| Compound | System | Theory | Remark | Trap energy ET − EV for the 0/-1 transition, with respect to the a-Al2O3 valence band [eV] |
|---|---|---|---|---|
| near-interface O vacancy with 2 N substituted for 2 O beside it, for amorphous Al2O3 on amorphous SiO2 | 0.6 Å into the amorphous Al2O3 from interface 1 | HISS | one site in one model; includes a wider rearrangement of the stack; the same calculation in HSE06 missed its lab check | 5.07 |